Relaxed structures from a DFT study of Ni(CH2CHCH2)2 adsorbed on Si-terminated NiSi2(111) precovered with 15.6 Ni per nm²

They can include metastable forms and reference structures, such as a clean host or a free molecule. Learned potentials proposed many of the starting structures, and made any amorphous part.

A slab (C6H10Ni55Si72), relaxed in rev-vdW-DF2 with the first 54 atoms held:
143
Lattice="11.5344 0 0 -5.7672 9.9891 0 0 0 30" pbc="T T F"
Si 0 2.22 6
Si 3.845 2.22 6
Si 7.69 2.22 6
Si -1.922 5.55 6
Si 1.922 5.55 6
Si 5.767 5.55 6
Si -3.845 8.879 6
Si 0 8.879 6
Si 3.845 8.879 6
Ni 1.922 1.11 6.785
Ni 5.767 1.11 6.785
Ni 9.612 1.11 6.785
Ni 0 4.44 6.785
Ni 3.845 4.44 6.785
Ni 7.69 4.44 6.785
Ni -1.922 7.769 6.785
Ni 1.922 7.769 6.785
Ni 5.767 7.769 6.785
Si 0 0 7.57
Si 3.845 0 7.57
Si 7.69 0 7.57
Si -1.922 3.33 7.57
Si 1.922 3.33 7.57
Si 5.767 3.33 7.57
Si -3.845 6.659 7.57
Si 0 6.659 7.57
Si 3.845 6.659 7.57
Si 1.922 1.11 9.139
Si 5.767 1.11 9.139
Si 9.612 1.11 9.139
Si 0 4.44 9.139
Si 3.845 4.44 9.139
Si 7.69 4.44 9.139
Si -1.922 7.769 9.139
Si 1.922 7.769 9.139
Si 5.767 7.769 9.139
Ni 0 0 9.924
Ni 3.845 0 9.924
Ni 7.69 0 9.924
Ni -1.922 3.33 9.924
Ni 1.922 3.33 9.924
Ni 5.767 3.33 9.924
Ni -3.845 6.659 9.924
Ni 0 6.659 9.924
Ni 3.845 6.659 9.924
Si 0 2.22 10.709
Si 3.845 2.22 10.709
Si 7.69 2.22 10.709
Si -1.922 5.55 10.709
Si 1.922 5.55 10.709
Si 5.767 5.55 10.709
Si -3.845 8.879 10.709
Si 0 8.879 10.709
Si 3.845 8.879 10.709
Si -1.904 3.316 12.29
Si 1.935 3.319 12.284
Si 5.777 3.32 12.282
Si -3.832 6.654 12.286
Si 0.014 6.65 12.282
Si 3.859 6.656 12.292
Si -5.755 9.981 12.28
Si -1.912 9.979 12.283
Si 1.936 9.976 12.279
Ni 0.023 2.199 13.05
Ni 3.855 2.209 13.043
Ni 7.698 2.202 13.04
Ni -1.906 5.545 13.037
Ni 1.929 5.541 13.039
Ni 5.787 5.537 13.04
Ni -3.84 8.876 13.046
Ni 0.017 8.867 13.034
Ni 3.858 8.885 13.048
Si 5.764 1.085 13.941
Si 0.007 4.417 13.922
Si 3.858 4.442 13.913
Si 7.712 4.43 13.922
Si -1.911 7.771 13.913
Si 1.947 7.763 13.923
Si 5.764 7.756 13.927
Si 1.943 1.101 13.981
Si 9.634 1.111 13.963
Si 7.667 2.196 15.343
Si 0.039 2.191 15.408
Si 3.869 2.257 15.374
Si 1.906 5.531 15.384
Si 5.808 5.516 15.401
Si -1.897 5.561 15.383
Si 0.049 8.844 15.378
Si -3.869 8.856 15.382
Si 3.856 8.914 15.412
Ni -1.905 7.793 16.147
Ni 5.737 1.059 16.207
Ni 9.623 1.159 16.237
Ni 0.002 4.406 16.164
Ni 7.746 4.417 16.169
Ni 3.847 4.487 16.154
Ni 1.98 7.731 16.165
Ni 5.739 7.73 16.167
Ni 1.996 1.091 16.263
Ni 7.622 2.192 17.524
Ni 0.046 2.172 17.632
Ni 3.913 2.284 17.573
Ni 1.912 5.532 17.606
Ni 5.805 5.492 17.631
Ni -1.906 5.555 17.6
Ni -3.873 8.848 17.589
Ni 0.062 8.873 17.599
Ni 3.843 8.946 17.639
Si -1.919 9.979 17.769
Si 9.616 3.287 18.021
Si 3.855 6.668 18.032
Si 1.945 3.296 18.183
Si -3.829 6.64 18.212
Si 0.016 6.65 18.214
Si -5.731 9.988 18.239
Si 7.681 0.042 18.328
Si 5.808 3.292 18.49
Ni -0.006 4.409 18.694
Ni 7.75 4.408 18.739
Ni 3.854 4.454 18.694
Ni -1.902 7.795 18.66
Ni 1.947 7.772 18.711
Ni 5.76 7.751 18.697
Ni 5.6 1.038 18.915
Ni 2.039 1.08 18.871
Ni 9.642 1.148 18.931
Ni 7.615 2.174 19.841
C 3.259 0.527 20.687
C 4.654 0.982 20.703
H -2.657 9.428 20.689
C 2.132 1.328 20.902
C 9.83 1.273 20.962
H 4.762 1.986 21.132
H -1.003 2.107 21.094
H 5.313 0.254 21.202
H 10.273 0.291 21.167
H 1.202 0.862 21.238
H 2.264 2.38 21.17
C 8.508 1.469 21.524
H 8.519 3.633 21.741
H 7.953 0.566 21.806
C 7.908 2.724 21.753
H 6.974 2.787 22.315

A slab (C6H10Ni55Si72), relaxed in rev-vdW-DF2 with the first 54 atoms held:
143
Lattice="11.5344 0 0 -5.7672 9.9891 0 0 0 30" pbc="T T F"
Si 0 2.22 6
Si 3.845 2.22 6
Si 7.69 2.22 6
Si -1.922 5.55 6
Si 1.922 5.55 6
Si 5.767 5.55 6
Si -3.845 8.879 6
Si 0 8.879 6
Si 3.845 8.879 6
Ni 1.922 1.11 6.785
Ni 5.767 1.11 6.785
Ni 9.612 1.11 6.785
Ni 0 4.44 6.785
Ni 3.845 4.44 6.785
Ni 7.69 4.44 6.785
Ni -1.922 7.769 6.785
Ni 1.922 7.769 6.785
Ni 5.767 7.769 6.785
Si 0 0 7.57
Si 3.845 0 7.57
Si 7.69 0 7.57
Si -1.922 3.33 7.57
Si 1.922 3.33 7.57
Si 5.767 3.33 7.57
Si -3.845 6.659 7.57
Si 0 6.659 7.57
Si 3.845 6.659 7.57
Si 1.922 1.11 9.139
Si 5.767 1.11 9.139
Si 9.612 1.11 9.139
Si 0 4.44 9.139
Si 3.845 4.44 9.139
Si 7.69 4.44 9.139
Si -1.922 7.769 9.139
Si 1.922 7.769 9.139
Si 5.767 7.769 9.139
Ni 0 0 9.924
Ni 3.845 0 9.924
Ni 7.69 0 9.924
Ni -1.922 3.33 9.924
Ni 1.922 3.33 9.924
Ni 5.767 3.33 9.924
Ni -3.845 6.659 9.924
Ni 0 6.659 9.924
Ni 3.845 6.659 9.924
Si 0 2.22 10.709
Si 3.845 2.22 10.709
Si 7.69 2.22 10.709
Si -1.922 5.55 10.709
Si 1.922 5.55 10.709
Si 5.767 5.55 10.709
Si -3.845 8.879 10.709
Si 0 8.879 10.709
Si 3.845 8.879 10.709
Si -1.909 3.328 12.288
Si 1.936 3.323 12.282
Si 5.78 3.325 12.285
Si 3.856 6.649 12.283
Si -3.829 6.651 12.286
Si 0.01 6.655 12.278
Si -5.753 9.98 12.281
Si -1.91 9.978 12.296
Si 1.933 9.981 12.284
Ni 0.02 2.214 13.037
Ni 3.859 2.219 13.041
Ni 7.695 2.214 13.034
Ni -1.901 5.549 13.048
Ni 1.921 5.541 13.039
Ni 5.783 5.544 13.044
Ni -3.844 8.864 13.048
Ni 0.02 8.864 13.046
Ni 3.86 8.868 13.035
Si 1.943 1.095 13.921
Si 5.772 1.09 13.926
Si 9.624 1.114 13.896
Si 3.852 4.444 13.921
Si 7.717 4.437 13.919
Si -1.91 7.771 13.937
Si 1.941 7.758 13.95
Si -0.005 4.425 13.952
Si 5.775 7.754 13.972
Si 0.042 2.195 15.378
Si 3.866 2.23 15.39
Si 7.667 2.202 15.38
Si 1.888 5.53 15.355
Si 5.815 5.523 15.387
Si -1.894 5.587 15.416
Si 0.038 8.848 15.409
Si -3.859 8.856 15.405
Si 3.864 8.909 15.352
Ni 9.623 1.151 16.131
Ni 1.972 1.077 16.161
Ni 5.765 1.069 16.169
Ni -0.026 4.395 16.223
Ni 7.76 4.416 16.157
Ni 3.845 4.466 16.159
Ni 1.987 7.738 16.218
Ni -1.915 7.811 16.183
Ni 5.753 7.736 16.251
Ni 3.862 8.923 17.537
Ni 0.044 2.203 17.594
Ni 3.87 2.236 17.607
Ni 7.671 2.216 17.599
Ni 1.847 5.516 17.551
Ni 5.809 5.517 17.597
Ni -3.878 8.833 17.631
Ni 0.064 8.816 17.639
Ni -1.856 5.594 17.652
Si 3.843 6.635 17.764
Si -1.885 3.345 17.958
Si -1.901 9.967 18.035
Si 1.944 3.315 18.159
Si -5.752 9.97 18.214
Si 1.933 9.984 18.174
Si 5.767 3.325 18.288
Si 7.678 6.658 18.276
Si 0.064 6.668 18.418
Ni 9.623 1.13 18.647
Ni 1.955 1.085 18.696
Ni 5.765 1.083 18.715
Ni 7.727 4.427 18.679
Ni 3.821 4.488 18.697
Ni -1.908 7.784 18.729
Ni 2.087 7.761 18.837
Ni 5.636 7.725 18.868
Ni 0.008 4.399 18.96
Ni 1.887 5.649 19.977
C 2.987 7.435 20.631
H -1.494 3.063 20.687
C -0.919 3.992 20.737
C 4.37 7.97 20.68
H 4.414 9.059 20.802
C 5.551 7.25 20.862
H 0.932 2.929 21.017
H -1.49 4.874 21.042
H 5.517 6.165 20.995
C 0.448 3.91 21.088
H 3.048 6.389 21.09
H 6.433 7.758 21.26
H 2.325 8.033 21.279
C 1.199 4.968 21.686
H 0.632 5.81 22.105
H 2.069 4.668 22.284

A slab (C6H10Ni55Si72), relaxed in rev-vdW-DF2 with the first 54 atoms held:
143
Lattice="11.5344 0 0 -5.7672 9.9891 0 0 0 30" pbc="T T F"
Si 0 2.22 6
Si 3.845 2.22 6
Si 7.69 2.22 6
Si -1.922 5.55 6
Si 1.922 5.55 6
Si 5.767 5.55 6
Si -3.845 8.879 6
Si 0 8.879 6
Si 3.845 8.879 6
Ni 1.922 1.11 6.785
Ni 5.767 1.11 6.785
Ni 9.612 1.11 6.785
Ni 0 4.44 6.785
Ni 3.845 4.44 6.785
Ni 7.69 4.44 6.785
Ni -1.922 7.769 6.785
Ni 1.922 7.769 6.785
Ni 5.767 7.769 6.785
Si 0 0 7.57
Si 3.845 0 7.57
Si 7.69 0 7.57
Si -1.922 3.33 7.57
Si 1.922 3.33 7.57
Si 5.767 3.33 7.57
Si -3.845 6.659 7.57
Si 0 6.659 7.57
Si 3.845 6.659 7.57
Si 1.922 1.11 9.139
Si 5.767 1.11 9.139
Si 9.612 1.11 9.139
Si 0 4.44 9.139
Si 3.845 4.44 9.139
Si 7.69 4.44 9.139
Si -1.922 7.769 9.139
Si 1.922 7.769 9.139
Si 5.767 7.769 9.139
Ni 0 0 9.924
Ni 3.845 0 9.924
Ni 7.69 0 9.924
Ni -1.922 3.33 9.924
Ni 1.922 3.33 9.924
Ni 5.767 3.33 9.924
Ni -3.845 6.659 9.924
Ni 0 6.659 9.924
Ni 3.845 6.659 9.924
Si 0 2.22 10.709
Si 3.845 2.22 10.709
Si 7.69 2.22 10.709
Si -1.922 5.55 10.709
Si 1.922 5.55 10.709
Si 5.767 5.55 10.709
Si -3.845 8.879 10.709
Si 0 8.879 10.709
Si 3.845 8.879 10.709
Si -1.911 3.323 12.281
Si 1.939 3.332 12.287
Si 5.782 3.33 12.282
Si -3.834 6.647 12.28
Si 0.015 6.65 12.28
Si 3.859 6.648 12.293
Si -5.757 9.98 12.276
Si -1.907 9.984 12.287
Si 1.936 9.977 12.293
Ni 0.013 2.212 13.032
Ni 3.869 2.226 13.038
Ni 7.697 2.22 13.04
Ni -1.906 5.54 13.042
Ni -3.845 8.868 13.031
Ni 0.012 8.859 13.044
Ni 1.924 5.548 13.055
Ni 5.788 5.539 13.057
Ni 3.87 8.868 13.051
Si 1.95 1.113 13.891
Si 5.776 1.084 13.918
Si 9.617 1.104 13.912
Si 3.845 4.453 13.936
Si -1.917 7.769 13.933
Si 1.945 7.765 13.947
Si 0.021 4.423 13.951
Si 7.709 4.438 13.967
Si 5.778 7.744 13.979
Si -3.857 8.897 15.342
Si 0.029 2.172 15.363
Si 3.893 2.248 15.386
Si 7.657 2.213 15.371
Si 5.777 5.509 15.412
Si -1.864 5.564 15.353
Si 1.908 5.575 15.433
Si 0.024 8.825 15.41
Si 3.891 8.877 15.406
Ni 1.991 1.128 16.126
Ni 9.6 1.118 16.148
Ni 5.759 1.043 16.16
Ni 0.034 4.365 16.212
Ni 7.764 4.444 16.24
Ni 3.822 4.463 16.181
Ni -1.95 7.796 16.193
Ni 1.985 7.791 16.199
Ni 5.794 7.716 16.261
Ni -1.827 5.582 17.532
Ni -3.856 8.914 17.526
Ni 0.037 2.178 17.575
Ni 7.65 2.21 17.574
Ni 3.894 2.26 17.608
Ni 5.795 5.491 17.637
Ni -0.015 8.774 17.648
Ni 3.908 8.861 17.632
Ni 1.856 5.571 17.676
Si 9.62 3.312 17.783
Si -3.824 6.625 17.818
Si 3.866 0.001 18.002
Si 1.917 3.347 18.131
Si 1.93 9.957 18.101
Si 3.882 6.65 18.153
Si -5.744 9.967 18.269
Si 5.823 3.335 18.367
Ni 9.612 1.126 18.649
Si -0.022 6.653 18.584
Ni 1.963 1.114 18.664
Ni 5.777 1.071 18.689
Ni 3.848 4.446 18.725
Ni 1.956 7.769 18.75
Ni -2.072 7.775 18.796
Ni -0.08 4.367 18.86
Ni 7.852 4.414 18.888
Ni 5.888 7.729 18.882
Ni -1.738 5.78 20.024
H 8.329 2.67 20.542
H -0.604 3.244 20.499
C -2.991 7.543 20.597
C 7.083 7.274 20.683
C 8.168 3.726 20.803
H 6.802 6.225 20.828
C 6.089 8.235 20.873
H -2.742 8.58 20.881
C -0.858 4.202 21.004
H -5.169 9.283 21.023
H 5.114 7.938 21.267
H 7.234 3.858 21.363
C -2.218 4.385 21.4
H -2.454 6.904 21.358
H -0.08 4.552 21.688
H -2.398 4.969 22.313

A slab (C6H10Ni55Si72), relaxed in rev-vdW-DF2 with the first 54 atoms held:
143
Lattice="11.5344 0 0 -5.7672 9.9891 0 0 0 30" pbc="T T F"
Si 0 2.22 6
Si 3.845 2.22 6
Si 7.69 2.22 6
Si -1.922 5.55 6
Si 1.922 5.55 6
Si 5.767 5.55 6
Si -3.845 8.879 6
Si 0 8.879 6
Si 3.845 8.879 6
Ni 1.922 1.11 6.785
Ni 5.767 1.11 6.785
Ni 9.612 1.11 6.785
Ni 0 4.44 6.785
Ni 3.845 4.44 6.785
Ni 7.69 4.44 6.785
Ni -1.922 7.769 6.785
Ni 1.922 7.769 6.785
Ni 5.767 7.769 6.785
Si 0 0 7.57
Si 3.845 0 7.57
Si 7.69 0 7.57
Si -1.922 3.33 7.57
Si 1.922 3.33 7.57
Si 5.767 3.33 7.57
Si -3.845 6.659 7.57
Si 0 6.659 7.57
Si 3.845 6.659 7.57
Si 1.922 1.11 9.139
Si 5.767 1.11 9.139
Si 9.612 1.11 9.139
Si 0 4.44 9.139
Si 3.845 4.44 9.139
Si 7.69 4.44 9.139
Si -1.922 7.769 9.139
Si 1.922 7.769 9.139
Si 5.767 7.769 9.139
Ni 0 0 9.924
Ni 3.845 0 9.924
Ni 7.69 0 9.924
Ni -1.922 3.33 9.924
Ni 1.922 3.33 9.924
Ni 5.767 3.33 9.924
Ni -3.845 6.659 9.924
Ni 0 6.659 9.924
Ni 3.845 6.659 9.924
Si 0 2.22 10.709
Si 3.845 2.22 10.709
Si 7.69 2.22 10.709
Si -1.922 5.55 10.709
Si 1.922 5.55 10.709
Si 5.767 5.55 10.709
Si -3.845 8.879 10.709
Si 0 8.879 10.709
Si 3.845 8.879 10.709
Si -1.912 3.317 12.278
Si 1.933 3.32 12.285
Si 5.784 3.319 12.289
Si -3.832 6.65 12.283
Si 0.011 6.652 12.281
Si 3.86 6.654 12.28
Si -5.757 9.981 12.296
Si -1.907 9.979 12.284
Si 1.937 9.983 12.288
Ni 0.005 2.22 13.045
Ni 3.853 2.202 13.035
Ni 7.711 2.217 13.048
Ni -1.916 5.528 13.038
Ni 1.937 5.549 13.036
Ni 5.781 5.544 13.037
Ni -3.823 8.869 13.04
Ni 0.015 8.873 13.042
Ni 3.849 8.862 13.05
Si 1.916 1.102 13.927
Si 5.792 1.113 13.919
Si 9.626 1.093 13.937
Si 0.02 4.435 13.941
Si 3.866 4.422 13.902
Si -1.903 7.75 13.919
Si 5.784 7.768 13.924
Si 7.682 4.426 13.956
Si 1.926 7.766 13.971
Si -1.921 5.494 15.347
Si -0.015 2.234 15.406
Si 3.845 2.169 15.381
Si 7.745 2.216 15.415
Si 1.985 5.539 15.354
Si 5.768 5.568 15.387
Si 3.84 8.842 15.409
Si -3.805 8.875 15.394
Si 0.005 8.908 15.38
Ni 3.897 4.375 16.137
Ni 1.897 1.107 16.168
Ni 5.811 1.146 16.159
Ni 9.647 1.052 16.182
Ni 7.66 4.433 16.228
Ni 0.058 4.465 16.201
Ni -1.876 7.714 16.159
Ni 5.796 7.792 16.164
Ni 1.897 7.761 16.251
Ni -1.922 5.476 17.533
Ni 1.994 5.524 17.539
Ni 3.844 2.168 17.599
Ni 7.766 2.25 17.648
Ni -0.036 2.265 17.634
Ni 5.773 5.564 17.608
Ni 3.806 8.831 17.639
Ni -3.796 8.863 17.613
Ni -0.004 8.921 17.588
Si 0.022 6.656 17.772
Si 5.793 3.32 18.018
Si 1.926 3.308 18.094
Si 5.767 9.981 18.058
Si -3.809 6.63 18.162
Si 1.929 9.967 18.198
Si 3.834 6.657 18.286
Si -1.913 9.971 18.325
Si -1.896 3.356 18.478
Ni 1.901 1.098 18.714
Ni 5.795 1.124 18.702
Ni 9.631 1.087 18.735
Ni 3.863 4.406 18.664
Ni -1.863 7.71 18.701
Ni 5.79 7.773 18.69
Ni 0.06 4.521 18.807
Ni 7.673 4.463 18.928
Ni 1.816 7.686 18.895
Ni -1.819 5.517 19.958
H 0.886 4.924 20.35
C 0.078 5.686 20.655
C 0.744 7.04 20.686
C 7.259 4.622 20.909
H 6.452 5.363 20.909
C 2.114 7.228 20.878
H 0.086 7.892 20.891
H 2.771 6.362 20.999
H 6.918 3.607 21.146
H -3.284 7.173 21.348
H 2.488 8.172 21.283
C 8.483 5.029 21.552
C -2.605 6.363 21.632
H -0.135 5.36 21.69
H 9.074 4.249 22.051
H -1.823 6.636 22.343

A slab (C6H10Ni55Si72), relaxed in rev-vdW-DF2 with the first 54 atoms held:
143
Lattice="11.5344 0 0 -5.7672 9.9891 0 0 0 30" pbc="T T F"
Si 0 2.22 6
Si 3.845 2.22 6
Si 7.69 2.22 6
Si -1.922 5.55 6
Si 1.922 5.55 6
Si 5.767 5.55 6
Si -3.845 8.879 6
Si 0 8.879 6
Si 3.845 8.879 6
Ni 1.922 1.11 6.785
Ni 5.767 1.11 6.785
Ni 9.612 1.11 6.785
Ni 0 4.44 6.785
Ni 3.845 4.44 6.785
Ni 7.69 4.44 6.785
Ni -1.922 7.769 6.785
Ni 1.922 7.769 6.785
Ni 5.767 7.769 6.785
Si 0 0 7.57
Si 3.845 0 7.57
Si 7.69 0 7.57
Si -1.922 3.33 7.57
Si 1.922 3.33 7.57
Si 5.767 3.33 7.57
Si -3.845 6.659 7.57
Si 0 6.659 7.57
Si 3.845 6.659 7.57
Si 1.922 1.11 9.139
Si 5.767 1.11 9.139
Si 9.612 1.11 9.139
Si 0 4.44 9.139
Si 3.845 4.44 9.139
Si 7.69 4.44 9.139
Si -1.922 7.769 9.139
Si 1.922 7.769 9.139
Si 5.767 7.769 9.139
Ni 0 0 9.924
Ni 3.845 0 9.924
Ni 7.69 0 9.924
Ni -1.922 3.33 9.924
Ni 1.922 3.33 9.924
Ni 5.767 3.33 9.924
Ni -3.845 6.659 9.924
Ni 0 6.659 9.924
Ni 3.845 6.659 9.924
Si 0 2.22 10.709
Si 3.845 2.22 10.709
Si 7.69 2.22 10.709
Si -1.922 5.55 10.709
Si 1.922 5.55 10.709
Si 5.767 5.55 10.709
Si -3.845 8.879 10.709
Si 0 8.879 10.709
Si 3.845 8.879 10.709
Si -1.911 3.323 12.286
Si 1.939 3.327 12.295
Si 5.776 3.323 12.282
Si -3.837 6.648 12.284
Si 0.014 6.652 12.28
Si 3.855 6.651 12.282
Si -5.755 9.98 12.282
Si -1.912 9.982 12.277
Si 1.934 9.98 12.288
Ni 0.006 2.21 13.04
Ni 3.872 2.206 13.047
Ni 7.695 2.217 13.042
Ni -1.901 5.544 13.041
Ni 5.768 5.538 13.041
Ni -3.833 8.87 13.036
Ni 0.003 8.869 13.046
Ni 3.865 8.865 13.043
Ni 1.933 5.557 13.051
Si 1.941 1.116 13.911
Si 9.61 1.094 13.917
Si 0.027 4.431 13.928
Si 3.836 4.425 13.934
Si 7.703 4.447 13.912
Si 5.787 7.751 13.946
Si 5.788 1.098 13.966
Si -1.927 7.751 13.954
Si 1.941 7.773 13.951
Si -0.021 2.193 15.384
Si 3.898 2.192 15.408
Si 7.693 2.247 15.383
Si -1.857 5.519 15.389
Si 5.731 5.515 15.384
Si 1.926 5.589 15.424
Si -0.028 8.841 15.35
Si -3.839 8.921 15.361
Si 3.899 8.857 15.393
Ni 7.714 4.485 16.146
Ni 5.83 1.058 16.244
Ni 9.592 1.084 16.156
Ni 1.935 1.163 16.151
Ni 0.064 4.389 16.174
Ni 3.804 4.4 16.178
Ni -1.979 7.726 16.227
Ni 5.835 7.732 16.209
Ni 1.956 7.823 16.211
Ni -0.047 8.805 17.52
Ni -0.006 2.204 17.607
Ni 3.917 2.165 17.636
Ni 7.691 2.248 17.598
Ni 5.733 5.52 17.604
Ni -1.824 5.554 17.611
Ni 3.917 8.827 17.614
Ni -3.815 8.939 17.556
Ni 1.907 5.628 17.66
Si -3.825 6.645 17.728
Si 1.929 9.969 17.846
Si 1.949 3.34 18.014
Si -1.905 3.326 18.229
Si -5.75 9.972 18.21
Si 5.784 3.295 18.265
Si 3.866 6.668 18.273
Si -1.859 9.954 18.333
Si -0.008 6.696 18.506
Ni 7.71 4.479 18.647
Ni 1.951 1.124 18.674
Ni 9.596 1.077 18.668
Ni 0.037 4.427 18.731
Ni 3.84 4.423 18.707
Ni 5.924 7.738 18.813
Ni 1.943 7.857 18.837
Ni 5.881 1.04 18.936
Ni -2.092 7.718 18.936
Ni -0.113 8.713 19.896
C 6.784 7.753 20.635
H 7.506 1.503 20.742
H -3.309 6.129 20.685
C -3.394 7.225 20.674
H 2.49 8.964 20.776
C 6.482 1.14 20.892
C -2.226 7.963 20.992
H -4.834 8.781 21.011
H 6.052 7.074 21.099
C 1.489 8.72 21.168
H 5.826 1.89 21.349
H -2.377 8.991 21.335
C 0.594 9.796 21.439
H -1.428 7.405 21.499
H 1.466 7.844 21.82
H -0.187 9.635 22.195
